Relaxed structures from a DFT study of the reaction Al-N-H* + SiH2I2 → Al-N-SiH2I* + HI (next cycle's ligand exchange; following N-H* + AlMe3 → N-AlMe2* + CH4 and then N-AlMe2* + NH3 → N-AlMe(NH2)* + CH4 and then N-AlMe(NH2)* + NH3 → N-Al(NH2)2* + CH4; the grafted Al is bonded to one N and two NH2 of the surface) on β-Si3N4(0001) with 6.0 NH2 and 6.0 NH per nm²

They can include metastable forms, forms that only their symmetry keeps from distorting, and reference structures, such as a clean host or a free molecule. Many lattices were held, and may come from another functional. Learned potentials proposed many of the starting structures, and made any amorphous part.

A slab (1 Al, 50 H, 2 I, 71 N and 46 Si atoms), relaxed in r2SCAN+rVV10 with the first 60 atoms held:
170
Lattice="13.1581 0 0 -6.5791 11.3953 0 0 0 25" pbc="T T F"
H 10.907 0.976 6
H 6.859 1.361 6
H 1.971 1.461 6
H 4.328 4.775 6
H 0.28 5.159 6
H 8.55 5.26 6
H -2.251 8.573 6
H 6.859 8.958 6
H 1.971 9.058 6
H 4.546 1.866 6.36
H -0.657 2.727 6.36
H 9.268 3.005 6.359
H -2.033 5.664 6.36
H 5.922 6.525 6.36
H 2.69 6.803 6.359
H 4.546 9.463 6.36
H -0.657 10.323 6.36
H -3.89 10.602 6.359
N 8.772 0 7.197
Si 10.487 0.212 7.197
Si 7.731 1.378 7.197
Si 1.52 2.207 7.197
N -0.203 2.392 7.197
N 4.609 2.426 7.197
N 8.752 2.779 7.197
N 2.193 3.798 7.197
Si 3.908 4.011 7.197
Si 1.152 5.177 7.197
Si 8.099 6.006 7.197
N -1.97 6.225 7.197
N 6.376 6.19 7.197
N 2.173 6.577 7.197
N -4.386 7.597 7.197
Si -2.672 7.809 7.197
Si 7.731 8.975 7.197
Si 1.52 9.804 7.197
N -0.203 9.989 7.197
N 4.609 10.023 7.197
N -4.406 10.375 7.197
N 4.386 0 8.649
N 10.985 1.02 8.649
N 1.97 1.372 8.649
N 6.782 1.406 8.649
Si 5.059 1.591 8.649
Si -1.152 2.42 8.649
Si 9.251 3.586 8.649
N -2.193 3.798 8.649
N 4.406 4.818 8.649
N 0.203 5.205 8.649
N 8.549 5.171 8.649
Si -1.52 5.39 8.649
Si 5.427 6.218 8.649
Si 2.672 7.384 8.649
N 4.386 7.597 8.649
N -2.173 8.617 8.649
N 1.97 8.969 8.649
N 6.782 9.003 8.649
Si 5.059 9.188 8.649
Si -1.152 10.017 8.649
Si -3.908 11.183 8.649
N 8.773 0.001 10.117
Si 10.492 0.206 10.095
Si 7.739 1.39 10.098
Si 1.508 2.204 10.104
N -0.216 2.4 10.092
N 4.611 2.403 10.092
N 8.756 2.797 10.096
N 2.191 3.795 10.124
Si 3.912 3.995 10.108
Si 1.158 5.184 10.102
Si 8.087 6.014 10.101
N -1.96 6.213 10.097
N 6.36 6.193 10.099
N 2.183 6.586 10.094
N -4.385 7.604 10.131
Si -2.662 7.799 10.106
Si 7.735 8.988 10.095
Si 1.509 9.808 10.091
N -0.217 9.974 10.102
N 4.612 10.014 10.096
N -4.4 10.387 10.097
N 10.982 1.027 11.533
N 6.792 1.398 11.542
Si 5.074 1.553 11.539
Si 9.243 3.62 11.546
Si 2.677 7.396 11.546
N 1.981 8.977 11.537
N 6.778 9.005 11.539
N 1.952 1.364 11.556
Si -1.16 2.419 11.552
N 4.404 4.793 11.565
N 0.222 5.236 11.562
N 8.546 5.2 11.555
Si -1.5 5.397 11.565
Si 5.409 6.199 11.557
N -2.166 8.585 11.572
Si 5.055 9.216 11.578
Si -1.143 9.977 11.578
Si -3.915 11.185 11.566
N -2.193 3.809 11.656
N 4.388 7.604 11.66
N -2.188 11.358 11.66
N -0.147 2.432 12.934
N 4.567 2.397 12.912
N 8.692 2.772 12.921
N 6.419 6.217 12.93
Si 10.488 0.238 12.995
Si 7.702 1.382 13.017
Si 1.553 2.214 13.019
Si 3.927 3.965 13.037
Si 1.165 5.162 13.019
Si 8.102 5.997 13.032
N -2.018 6.253 12.954
N 2.192 6.537 12.951
Si -2.688 7.821 13.04
Si 7.706 8.929 12.977
Si 1.6 9.845 12.975
N -0.11 9.967 12.966
N 4.567 10.064 12.974
N -4.439 10.308 12.952
N 8.78 0.04 13.133
N 2.208 3.805 13.139
N 8.757 7.589 13.194
H 4.172 1.773 13.613
H -0.448 3.161 13.586
H -2.401 5.611 13.648
H 2.954 6.537 13.629
H -3.668 10.231 13.62
H -0.442 10.663 13.64
H 9.342 2.91 13.685
H 5.903 6.47 13.769
N 6.745 1.272 14.432
N 2.125 1.415 14.426
N 0.17 5.078 14.427
N -2.28 8.741 14.437
N 2.303 9.043 14.407
N 6.629 9.055 14.416
N 10.932 1.072 14.45
H 11.823 1.554 14.451
N 4.507 4.517 14.544
N 8.623 5.183 14.465
H 1.962 8.083 14.468
Al 4.457 9.052 14.53
H 1.906 0.455 14.631
H 6.027 1.95 14.637
H 5.509 4.382 14.635
H -0.482 5.832 14.596
H -1.311 8.964 14.614
H 8.196 4.293 14.681
H 6.735 10.043 14.655
H 4.315 5.472 14.848
H 10.225 1.607 14.934
N 4.405 7.355 15.231
H 7.034 8.556 15.215
H 1.955 9.537 15.242
H 7.19 0.909 15.269
H 2.288 1.975 15.251
H 0.66 4.816 15.273
H 8.64 5.771 15.29
H -2.764 8.494 15.29
H 3.579 7.168 15.794
H 5.184 7.149 15.856
H 4.204 11.133 15.867
N 4.596 10.221 16.156
H 5.596 10.397 16.266
I 1.628 10.794 17.504
Si 4.083 9.641 17.774
H 3.474 8.315 17.892
I 6.604 8.488 18.064
H 4.383 10.503 18.918

A slab (1 Al, 49 H, 1 I, 71 N and 46 Si atoms), relaxed in r2SCAN+rVV10 with the first 60 atoms held:
168
Lattice="13.1581 0 0 -6.5791 11.3953 0 0 0 25" pbc="T T F"
H 10.907 0.976 6
H 6.859 1.361 6
H 1.971 1.461 6
H 4.328 4.775 6
H 0.28 5.159 6
H 8.55 5.26 6
H -2.251 8.573 6
H 6.859 8.958 6
H 1.971 9.058 6
H 4.546 1.866 6.36
H -0.657 2.727 6.36
H 9.268 3.005 6.359
H -2.033 5.664 6.36
H 5.922 6.525 6.36
H 2.69 6.803 6.359
H 4.546 9.463 6.36
H -0.657 10.323 6.36
H -3.89 10.602 6.359
N 8.772 0 7.197
Si 10.487 0.212 7.197
Si 7.731 1.378 7.197
Si 1.52 2.207 7.197
N -0.203 2.392 7.197
N 4.609 2.426 7.197
N 8.752 2.779 7.197
N 2.193 3.798 7.197
Si 3.908 4.011 7.197
Si 1.152 5.177 7.197
Si 8.099 6.006 7.197
N -1.97 6.225 7.197
N 6.376 6.19 7.197
N 2.173 6.577 7.197
N -4.386 7.597 7.197
Si -2.672 7.809 7.197
Si 7.731 8.975 7.197
Si 1.52 9.804 7.197
N -0.203 9.989 7.197
N 4.609 10.023 7.197
N -4.406 10.375 7.197
N 4.386 0 8.649
N 10.985 1.02 8.649
N 1.97 1.372 8.649
N 6.782 1.406 8.649
Si 5.059 1.591 8.649
Si -1.152 2.42 8.649
Si 9.251 3.586 8.649
N -2.193 3.798 8.649
N 4.406 4.818 8.649
N 0.203 5.205 8.649
N 8.549 5.171 8.649
Si -1.52 5.39 8.649
Si 5.427 6.218 8.649
Si 2.672 7.384 8.649
N 4.386 7.597 8.649
N -2.173 8.617 8.649
N 1.97 8.969 8.649
N 6.782 9.003 8.649
Si 5.059 9.188 8.649
Si -1.152 10.017 8.649
Si -3.908 11.183 8.649
N 8.772 0.003 10.121
Si 10.494 0.203 10.095
Si 7.741 1.393 10.098
Si 1.508 2.206 10.102
N -0.215 2.4 10.09
N 4.611 2.405 10.092
N 8.756 2.799 10.096
N 2.192 3.797 10.125
Si 3.913 3.997 10.107
Si 1.158 5.186 10.103
Si 8.086 6.011 10.102
N -1.96 6.213 10.097
N 6.361 6.192 10.098
N 2.182 6.588 10.095
N -4.386 7.602 10.133
Si -2.664 7.798 10.105
Si 7.733 8.988 10.098
Si 1.51 9.809 10.091
N -0.216 9.976 10.1
N 4.611 10.011 10.099
N -4.401 10.387 10.097
N 10.987 1.022 11.531
N 6.792 1.404 11.544
Si 5.072 1.556 11.539
Si 2.678 7.398 11.546
N 1.979 8.979 11.54
N 6.778 9.011 11.544
N 1.957 1.37 11.553
Si -1.159 2.417 11.55
Si 9.245 3.615 11.555
N 4.407 4.793 11.564
N 0.222 5.237 11.563
N 8.539 5.193 11.558
Si -1.5 5.394 11.564
Si 5.409 6.202 11.555
N -2.166 8.587 11.569
Si 5.053 9.214 11.587
Si -1.146 9.981 11.572
Si -3.916 11.189 11.564
N -2.191 3.807 11.65
N 4.388 7.602 11.653
N -2.189 11.362 11.656
N -0.142 2.428 12.926
N 4.565 2.399 12.915
N 8.724 2.76 12.938
N 6.42 6.22 12.929
Si 10.503 0.237 12.995
Si 7.716 1.384 13.007
Si 1.554 2.219 13.014
Si 3.928 3.97 13.036
Si 1.165 5.165 13.02
Si 8.105 6.001 13.03
N -2.021 6.252 12.952
N 2.188 6.543 12.952
Si -2.692 7.82 13.032
Si 7.706 8.943 12.984
Si 1.594 9.847 12.975
N -0.115 9.982 12.959
N 4.564 10.056 12.986
N -4.439 10.32 12.953
N 8.788 0.037 13.15
N 2.21 3.81 13.144
N 8.755 7.597 13.191
H 4.151 1.774 13.606
H 9.505 2.673 13.593
H -0.467 3.128 13.596
H -2.431 5.612 13.633
H 2.942 6.564 13.64
H -3.669 10.247 13.623
H -0.443 10.689 13.623
H 5.908 6.509 13.757
N 10.874 1.249 14.348
N 6.728 1.263 14.419
N 2.131 1.419 14.423
N 0.171 5.084 14.428
N 8.649 5.188 14.448
N -2.273 8.743 14.428
N 2.26 9.035 14.414
N 6.648 9.026 14.43
H 11.827 1.532 14.526
N 4.512 4.531 14.541
H 1.901 8.085 14.495
H 1.876 0.468 14.632
H 6.016 1.964 14.575
H 8.374 4.225 14.583
H 5.521 4.434 14.607
H -0.505 5.819 14.583
H -1.299 8.967 14.576
Al 4.476 9.104 14.589
H 4.297 5.486 14.83
H 6.731 9.98 14.783
H 10.342 1.075 15.188
H 2.274 1.987 15.246
H 7.045 8.453 15.177
H 1.986 9.556 15.246
H 7.232 1.054 15.272
H 0.656 4.829 15.278
H 8.608 5.721 15.307
N 4.391 7.377 15.252
H -2.731 8.467 15.286
H 5.187 7.094 15.819
H 3.58 7.196 15.838
H 4.884 11.121 16.016
N 4.53 10.178 16.13
Si 4.737 9.575 17.683
H 3.754 8.53 18.037
I 6.942 8.371 18.081
H 4.776 10.637 18.715

A slab (1 Al, 49 H, 1 I, 71 N and 46 Si atoms), relaxed in r2SCAN+rVV10 with the first 60 atoms held:
168
Lattice="13.1581 0 0 -6.5791 11.3953 0 0 0 25" pbc="T T F"
H 10.907 0.976 6
H 6.859 1.361 6
H 1.971 1.461 6
H 4.328 4.775 6
H 0.28 5.159 6
H 8.55 5.26 6
H -2.251 8.573 6
H 6.859 8.958 6
H 1.971 9.058 6
H 4.546 1.866 6.36
H -0.657 2.727 6.36
H 9.268 3.005 6.359
H -2.033 5.664 6.36
H 5.922 6.525 6.36
H 2.69 6.803 6.359
H 4.546 9.463 6.36
H -0.657 10.323 6.36
H -3.89 10.602 6.359
N 8.772 0 7.197
Si 10.487 0.212 7.197
Si 7.731 1.378 7.197
Si 1.52 2.207 7.197
N -0.203 2.392 7.197
N 4.609 2.426 7.197
N 8.752 2.779 7.197
N 2.193 3.798 7.197
Si 3.908 4.011 7.197
Si 1.152 5.177 7.197
Si 8.099 6.006 7.197
N -1.97 6.225 7.197
N 6.376 6.19 7.197
N 2.173 6.577 7.197
N -4.386 7.597 7.197
Si -2.672 7.809 7.197
Si 7.731 8.975 7.197
Si 1.52 9.804 7.197
N -0.203 9.989 7.197
N 4.609 10.023 7.197
N -4.406 10.375 7.197
N 4.386 0 8.649
N 10.985 1.02 8.649
N 1.97 1.372 8.649
N 6.782 1.406 8.649
Si 5.059 1.591 8.649
Si -1.152 2.42 8.649
Si 9.251 3.586 8.649
N -2.193 3.798 8.649
N 4.406 4.818 8.649
N 0.203 5.205 8.649
N 8.549 5.171 8.649
Si -1.52 5.39 8.649
Si 5.427 6.218 8.649
Si 2.672 7.384 8.649
N 4.386 7.597 8.649
N -2.173 8.617 8.649
N 1.97 8.969 8.649
N 6.782 9.003 8.649
Si 5.059 9.188 8.649
Si -1.152 10.017 8.649
Si -3.908 11.183 8.649
N 8.773 0.003 10.12
Si 10.495 0.202 10.095
Si 7.741 1.392 10.098
Si 1.508 2.206 10.102
N -0.215 2.4 10.09
N 4.611 2.405 10.092
N 8.756 2.799 10.095
N 2.192 3.796 10.125
Si 3.913 3.996 10.107
Si 1.159 5.185 10.102
Si 8.086 6.012 10.101
N -1.96 6.214 10.096
N 6.361 6.193 10.098
N 2.184 6.587 10.094
N -4.386 7.603 10.134
Si -2.664 7.798 10.105
Si 7.732 8.988 10.099
Si 1.51 9.81 10.09
N -0.216 9.976 10.099
N 4.613 10.011 10.101
N -4.401 10.387 10.098
N 10.989 1.02 11.532
N 6.791 1.403 11.542
Si 5.073 1.557 11.539
Si 2.679 7.398 11.545
N 1.98 8.979 11.537
N 6.779 9.01 11.549
N 1.956 1.369 11.553
Si -1.16 2.416 11.551
Si 9.243 3.614 11.554
N 4.407 4.794 11.564
N 0.222 5.236 11.561
N 8.541 5.194 11.556
Si -1.501 5.393 11.562
Si 5.411 6.202 11.556
N -2.166 8.589 11.568
Si 5.054 9.217 11.593
Si -1.146 9.983 11.572
Si -3.917 11.189 11.565
N -2.192 3.806 11.652
N 4.389 7.603 11.658
N -2.191 11.362 11.656
N -0.142 2.429 12.928
N 4.566 2.401 12.913
N 8.714 2.763 12.935
N 6.423 6.216 12.93
N 2.19 6.538 12.948
Si 10.5 0.239 12.999
Si 7.711 1.383 13.01
Si 1.554 2.219 13.014
Si 3.927 3.97 13.035
Si 1.165 5.163 13.016
Si 8.108 5.999 13.029
N -2.018 6.251 12.951
Si -2.687 7.821 13.031
Si 7.708 8.942 12.988
Si 1.594 9.847 12.972
N -0.115 9.982 12.957
N 4.569 10.058 12.996
N -4.44 10.32 12.957
N 8.787 0.038 13.145
N 2.21 3.809 13.141
N 8.759 7.595 13.197
H 4.163 1.775 13.61
H 9.495 2.68 13.59
H -0.461 3.138 13.591
H -2.427 5.609 13.629
H 2.947 6.55 13.633
H -3.67 10.252 13.627
H -0.44 10.692 13.621
H 5.909 6.501 13.758
N 10.861 1.263 14.345
N 6.728 1.257 14.417
N 2.135 1.419 14.422
N 0.171 5.084 14.426
N 8.657 5.184 14.442
H 1.904 8.067 14.445
N -2.263 8.743 14.427
N 2.253 9.025 14.404
N 6.65 8.997 14.44
H 11.795 1.594 14.531
N 4.507 4.532 14.541
H 1.862 0.474 14.635
H 6.022 1.955 14.603
H 8.379 4.226 14.6
H 5.515 4.422 14.611
H -0.496 5.828 14.58
H -1.288 8.973 14.566
Al 4.441 9.098 14.596
H 4.301 5.491 14.829
H 6.723 9.934 14.837
H 10.273 1.184 15.161
H 2.273 1.991 15.244
H 7.043 8.383 15.152
H 1.909 9.517 15.234
H 7.199 0.96 15.264
H 0.665 4.84 15.275
H 8.708 5.723 15.295
N 4.364 7.369 15.26
H -2.701 8.449 15.29
H 3.541 7.197 15.832
H 5.144 7.126 15.865
H 4.824 11.162 15.876
N 4.574 10.204 16.102
Si 3.899 10.039 17.622
I 1.453 10.743 17.712
H 3.831 8.631 18.065
H 4.498 10.907 18.66

A slab (1 Al, 49 H, 1 I, 71 N and 46 Si atoms), relaxed in r2SCAN+rVV10 with the first 60 atoms held:
168
Lattice="13.1581 0 0 -6.5791 11.3953 0 0 0 25" pbc="T T F"
H 10.907 0.976 6
H 6.859 1.361 6
H 1.971 1.461 6
H 4.328 4.775 6
H 0.28 5.159 6
H 8.55 5.26 6
H -2.251 8.573 6
H 6.859 8.958 6
H 1.971 9.058 6
H 4.546 1.866 6.36
H -0.657 2.727 6.36
H 9.268 3.005 6.359
H -2.033 5.664 6.36
H 5.922 6.525 6.36
H 2.69 6.803 6.359
H 4.546 9.463 6.36
H -0.657 10.323 6.36
H -3.89 10.602 6.359
N 8.772 0 7.197
Si 10.487 0.212 7.197
Si 7.731 1.378 7.197
Si 1.52 2.207 7.197
N -0.203 2.392 7.197
N 4.609 2.426 7.197
N 8.752 2.779 7.197
N 2.193 3.798 7.197
Si 3.908 4.011 7.197
Si 1.152 5.177 7.197
Si 8.099 6.006 7.197
N -1.97 6.225 7.197
N 6.376 6.19 7.197
N 2.173 6.577 7.197
N -4.386 7.597 7.197
Si -2.672 7.809 7.197
Si 7.731 8.975 7.197
Si 1.52 9.804 7.197
N -0.203 9.989 7.197
N 4.609 10.023 7.197
N -4.406 10.375 7.197
N 4.386 0 8.649
N 10.985 1.02 8.649
N 1.97 1.372 8.649
N 6.782 1.406 8.649
Si 5.059 1.591 8.649
Si -1.152 2.42 8.649
Si 9.251 3.586 8.649
N -2.193 3.798 8.649
N 4.406 4.818 8.649
N 0.203 5.205 8.649
N 8.549 5.171 8.649
Si -1.52 5.39 8.649
Si 5.427 6.218 8.649
Si 2.672 7.384 8.649
N 4.386 7.597 8.649
N -2.173 8.617 8.649
N 1.97 8.969 8.649
N 6.782 9.003 8.649
Si 5.059 9.188 8.649
Si -1.152 10.017 8.649
Si -3.908 11.183 8.649
N 8.773 0.003 10.121
Si 10.495 0.204 10.095
Si 7.742 1.395 10.099
Si 1.509 2.207 10.1
N -0.214 2.402 10.088
N 4.612 2.404 10.092
N 8.757 2.801 10.099
N 2.192 3.798 10.125
Si 3.914 3.996 10.108
Si 1.157 5.186 10.103
Si 8.087 6.009 10.104
N -1.96 6.215 10.097
N 6.362 6.191 10.097
N 2.182 6.587 10.092
N -4.387 7.602 10.137
Si -2.664 7.798 10.105
Si 7.731 8.988 10.099
Si 1.51 9.81 10.09
N -0.217 9.975 10.1
N 4.609 10.011 10.098
N -4.402 10.387 10.097
N 10.992 1.021 11.531
N 6.795 1.408 11.547
Si 5.075 1.557 11.539
Si -1.157 2.42 11.548
Si 2.678 7.395 11.542
N 1.977 8.975 11.536
N 6.774 9.015 11.546
N 1.96 1.372 11.551
Si 9.248 3.615 11.561
N -2.188 3.81 11.65
N 4.411 4.789 11.565
N 0.223 5.244 11.565
N 8.536 5.193 11.564
Si -1.501 5.398 11.565
Si 5.41 6.2 11.553
N 4.387 7.597 11.64
N -2.17 8.589 11.571
Si 5.046 9.208 11.584
Si -1.147 9.981 11.572
Si -3.914 11.192 11.562
N -2.188 11.362 11.654
N -0.135 2.439 12.919
N 4.565 2.394 12.916
N 8.74 2.753 12.945
N 6.416 6.23 12.929
Si 10.508 0.234 12.997
Si 7.724 1.383 13.009
Si 1.558 2.224 13.011
Si 3.935 3.967 13.038
Si 1.168 5.166 13.02
Si 8.098 6.005 13.035
N -2.03 6.255 12.952
N 2.196 6.542 12.952
Si -2.699 7.825 13.035
Si 7.7 8.953 12.985
Si 1.595 9.848 12.967
N -0.115 9.983 12.958
N 4.546 10.039 12.982
N -4.437 10.324 12.951
N 8.791 0.034 13.144
N 2.216 3.813 13.144
N 8.744 7.604 13.207
H 4.145 1.769 13.604
H 9.518 2.651 13.606
H -0.467 3.126 13.599
H -2.44 5.614 13.631
H 2.965 6.544 13.623
H -3.67 10.253 13.623
H -0.437 10.696 13.618
H 5.897 6.515 13.756
N 10.913 1.219 14.358
N 6.734 1.26 14.422
N 2.138 1.425 14.42
H 11.892 1.466 14.431
N 0.173 5.091 14.425
N 8.647 5.189 14.447
H 1.905 8.065 14.447
N -2.275 8.75 14.428
N 2.242 9.029 14.417
N 6.641 9.106 14.444
N 4.525 4.524 14.543
H 1.869 0.481 14.642
H 6.016 1.958 14.567
H 8.402 4.217 14.574
H 5.532 4.399 14.606
H -0.509 5.82 14.577
H -1.302 8.98 14.566
Al 4.471 9.118 14.6
H 6.748 10.094 14.687
H 4.344 5.491 14.819
H 10.612 0.772 15.219
H 2.27 2.002 15.24
N 4.426 7.364 15.204
H 7.082 8.602 15.217
H 1.867 9.518 15.228
H 7.259 1.096 15.272
H 0.647 4.825 15.278
H 8.618 5.713 15.311
H -2.726 8.475 15.291
H 3.611 7.183 15.786
H 5.212 7.164 15.821
N 4.387 10.173 16.178
H 0.051 0.082 16.431
H 3.602 9.853 16.74
Si 5.637 10.675 17.186
I 7.058 8.804 18.128
H 5.185 11.389 18.4

A slab (1 Al, 49 H, 1 I, 71 N and 46 Si atoms), relaxed in r2SCAN+rVV10 with the first 60 atoms held:
168
Lattice="13.1581 0 0 -6.5791 11.3953 0 0 0 25" pbc="T T F"
H 10.907 0.976 6
H 6.859 1.361 6
H 1.971 1.461 6
H 4.328 4.775 6
H 0.28 5.159 6
H 8.55 5.26 6
H -2.251 8.573 6
H 6.859 8.958 6
H 1.971 9.058 6
H 4.546 1.866 6.36
H -0.657 2.727 6.36
H 9.268 3.005 6.359
H -2.033 5.664 6.36
H 5.922 6.525 6.36
H 2.69 6.803 6.359
H 4.546 9.463 6.36
H -0.657 10.323 6.36
H -3.89 10.602 6.359
N 8.772 0 7.197
Si 10.487 0.212 7.197
Si 7.731 1.378 7.197
Si 1.52 2.207 7.197
N -0.203 2.392 7.197
N 4.609 2.426 7.197
N 8.752 2.779 7.197
N 2.193 3.798 7.197
Si 3.908 4.011 7.197
Si 1.152 5.177 7.197
Si 8.099 6.006 7.197
N -1.97 6.225 7.197
N 6.376 6.19 7.197
N 2.173 6.577 7.197
N -4.386 7.597 7.197
Si -2.672 7.809 7.197
Si 7.731 8.975 7.197
Si 1.52 9.804 7.197
N -0.203 9.989 7.197
N 4.609 10.023 7.197
N -4.406 10.375 7.197
N 4.386 0 8.649
N 10.985 1.02 8.649
N 1.97 1.372 8.649
N 6.782 1.406 8.649
Si 5.059 1.591 8.649
Si -1.152 2.42 8.649
Si 9.251 3.586 8.649
N -2.193 3.798 8.649
N 4.406 4.818 8.649
N 0.203 5.205 8.649
N 8.549 5.171 8.649
Si -1.52 5.39 8.649
Si 5.427 6.218 8.649
Si 2.672 7.384 8.649
N 4.386 7.597 8.649
N -2.173 8.617 8.649
N 1.97 8.969 8.649
N 6.782 9.003 8.649
Si 5.059 9.188 8.649
Si -1.152 10.017 8.649
Si -3.908 11.183 8.649
N 8.771 0.003 10.123
Si 10.492 0.207 10.098
Si 7.74 1.394 10.099
Si 1.506 2.206 10.104
N -0.217 2.396 10.092
N 4.612 2.406 10.089
N 8.757 2.799 10.096
N 2.192 3.796 10.126
Si 3.913 3.995 10.103
Si 1.157 5.185 10.106
Si 8.086 6.01 10.103
N -1.961 6.213 10.095
N 6.359 6.196 10.101
N 2.184 6.588 10.096
N -4.386 7.601 10.134
Si -2.664 7.797 10.104
Si 7.735 8.987 10.096
Si 1.509 9.809 10.091
N -0.217 9.977 10.098
N 4.61 10.012 10.093
N -4.402 10.388 10.097
N 10.986 1.019 11.54
N 6.793 1.412 11.546
Si 5.072 1.559 11.537
N 1.974 8.978 11.538
N 6.779 9.011 11.545
N 1.951 1.37 11.558
Si -1.159 2.416 11.555
Si 9.248 3.614 11.555
N -2.191 3.805 11.646
N 4.412 4.793 11.559
N 0.218 5.23 11.563
N 8.538 5.191 11.559
Si -1.501 5.391 11.561
Si 5.411 6.202 11.561
Si 2.67 7.394 11.554
N -2.171 8.59 11.567
Si 5.053 9.21 11.57
Si -1.152 9.985 11.566
Si -3.916 11.194 11.562
N -2.192 11.366 11.648
N 4.386 7.6 11.667
N -0.151 2.426 12.935
N 4.549 2.404 12.904
N 8.739 2.754 12.94
N -2.033 6.25 12.942
N 6.422 6.216 12.937
N 2.174 6.538 12.95
N -0.125 9.996 12.949
Si 10.502 0.225 13.003
Si 7.72 1.386 13.009
Si 1.544 2.219 13.022
Si 3.909 3.977 13.011
Si 1.145 5.166 13.036
Si 8.109 5.999 13.033
Si -2.691 7.819 13.03
Si 7.712 8.951 12.981
Si 1.581 9.848 12.971
N 4.556 10.043 12.964
N -4.429 10.323 12.954
N 8.786 0.037 13.152
N 2.202 3.808 13.15
N 8.75 7.601 13.198
H 4.133 1.784 13.599
H 9.512 2.679 13.604
H -0.475 3.117 13.616
H -2.416 5.611 13.638
H -3.654 10.239 13.617
H -0.453 10.701 13.615
H 2.902 6.529 13.664
H 5.936 6.49 13.786
N 10.918 1.164 14.39
N 6.719 1.281 14.412
N 2.127 1.423 14.434
N 0.157 5.081 14.44
N 8.649 5.183 14.447
N -2.26 8.738 14.426
N 2.235 9.048 14.401
N 6.65 9.085 14.439
H 11.88 1.427 14.55
H 6.007 1.987 14.544
N 4.459 4.699 14.462
H 1.942 8.075 14.487
H -1.279 8.954 14.545
Al 4.514 9.029 14.504
H 1.893 0.46 14.613
H 8.377 4.22 14.58
H -0.507 5.832 14.572
H 5.444 4.601 14.678
H 6.811 10.032 14.788
H 4.362 6.442 15.073
H 10.427 0.963 15.248
H 6.976 8.445 15.162
H 1.897 9.524 15.234
H 7.205 1.087 15.278
H 2.154 1.984 15.277
H 3.9 4.508 15.297
H 0.697 4.943 15.294
H 8.616 5.709 15.31
H -2.659 8.399 15.293
N 4.435 7.416 15.36
N 4.402 9.729 16.32
H 3.72 10.428 16.592
H 5.277 10.022 16.748
Si 3.864 7.911 16.888
H 2.473 8.353 17.165
I 2.687 5.3 17.482
H 4.693 7.787 18.105
